First-principles data

| compound | space group | method | cell volume per atom [Å^3/atom] |
|---|---|---|---|
| CoNbC | P4/nmm | DFT (r2SCAN) | 11.5 |
| Mg2Ta2O5 | Im-3m | DFT (r2SCAN) | 10.8 |